DFT results

LaScO3 (P21/m) by r²SCAN -> CBM effective mass 0.77 m_0
Ba₂MgCrO₆ (No. 225) by DFT-LDA -> CBM effective mass 0.97 m_0
Sn₃S₂BrCl (No. 8) by GGA-PBEsol -> CBM effective mass 0.25 m_0
GaAlBP₃ (No. 44) by PBEsol+D3(BJ)-ATM -> CBM effective mass 0.33 m_0